Simulation summary

compound	symmetry	system	method	remark	result
A-type La2O3	-	N on the O site (N_O), net spin 0 μB at charge +5 and 1 μB at charge +4	DD-r2SCAN	an unsure charge correction	(4+/5+) transition level above the valence band 1.30 eV; (4+/5+) transition level below the conduction band 4.73 eV
alpha-quartz SiO2	-	defect pair of C on the O site and Cu in an interstitial position (C_O–Cu_i), net spin 0 μB at charge +3 and 1 μB at charge +2, in a metastable form at charge +2	HSE06	the same atoms are lower as another defect; the pair isn't bound at some charges; an unsure charge correction	(2+/3+) triple donor level above the valence band 1.30 eV; (2+/3+) triple donor level below the conduction band 6.52 eV
Bi3SbTe6	R-3m	interstitial Cr, an ordered alloy	DD-RSH-CAM	a lower state may be missing; spin-orbit coupling matters here, and is left out; less sure for a partly filled d or f shell; this method missed its lab check	(+/2+) double donor level above the valence band 0.36 eV; (+/2+) double donor level below the conduction band 0.21 eV
substrate-free 1L-GaS with one adsorbed Pt atom	-	-	r2SCAN+rVV10 + spin-orbit coupling	an unsure charge correction; such values missed their lab check	(2-/-) double acceptor level above the valence band 3.10 eV; (2-/-) double acceptor level below the conduction band -0.30 eV; (-1/-2) charge transition level relative to the vacuum level -3.39 eV
4H-SiC	-	defect pair of Cl on the C site and F in an interstitial position (Cl_C–F_i), on the quasi-cubic site of C, net spin 0 μB at charge +2 and 1 μB at charge +1	HSE06	-	(+/2+) double donor level above the valence band 2.27 eV; (+/2+) double donor level below the conduction band 0.87 eV
c-Si	-	defect pair of substitutional Ga and substitutional S (Ga_Si–S_Si), in its lowest form at each charge	DD-r2SCAN	-	(0/+) donor level above the valence band 0.87 eV; pressure coefficient of the (+1/0) transition level relative to the valence band maximum -5 meV/GPa; pressure coefficient of EC − ε(+1/0) -12 meV/GPa
tetragonal ZrSiO4	No. 141	N on the O site (N_O), net spin 1 μB at charge +2 and 0 μB at charge +1, in a metastable form at charge +2	DD-r2SCAN	one charge is never the lowest (negative U); the same atoms are lower as another defect	(+/2+) double donor level above the valence band 1.70 eV; (+/2+) double donor level below the conduction band 5.98 eV
tetragonal ordered In0.5Al0.5P	No. 115	Ru in an interstitial position (Ru_i)	HSE06	a lower state may be missing; less sure for a partly filled d or f shell; this method missed its lab check	(+/2+) double donor level above the valence band 0.53 eV; (+/2+) double donor level below the conduction band 1.74 eV; (0/+) donor level above the valence band 1.06 eV; (0/+) donor level below the conduction band 1.21 eV